First-principles data

r2SCAN gives NbPt2 on β-Ga2O3(001) a specific interface energy γi of 1.66 J/m2.
r2SCAN gives the PtIn2–6H-SiC(0001) interface a specific interface energy γi of 1.71 J/m2.
r2SCAN predicts that the CaSi–GaAs(001) interface has a specific interface energy γi of -0.49 J/m2.
r2SCAN predicts that the HfRu–3C-SiC(001) interface has a specific interface energy γi of 1.69 J/m2.
r2SCAN gives the VIr–InAs(001) interface a specific interface energy γi of 1.24 J/m2.
r2SCAN predicts that the La2Ni3–diamond(001) interface has a specific interface energy γi of 3.06 J/m2.
r2SCAN gives ScPd on Ge(110) a specific interface energy γi of 0.24 J/m2.
r2SCAN predicts that the HfAl3–Ge(110) interface has a specific interface energy γi of 0.99 J/m2.
r2SCAN predicts that the RhSb–Si(001) interface has a specific interface energy γi of 0.10 J/m2.
r2SCAN gives the Cr–InAlP2(001) interface a specific interface energy γi of 1.04 J/m2.
r2SCAN gives the PtSi–AlGaAs2(001) interface a specific interface energy γi of 0.60 J/m2.
r2SCAN predicts that the Hf5Sn3–ZnO(000-1) interface has a specific interface energy γi of -3.20 J/m2.
r2SCAN gives Y2In on AlN(000-1) a specific interface energy γi of 1.32 J/m2.
r2SCAN predicts that the Sc2Sb–Si(110) interface has a specific interface energy γi of 0.24 J/m2.
r2SCAN predicts that the Re2P–β-Ga2O3(100) interface has a specific interface energy γi of 2.23 J/m2.
r2SCAN predicts that C49-TiSi2 on Si(111), with segregated Ca has a specific interface energy γi of 1.08 J/m2.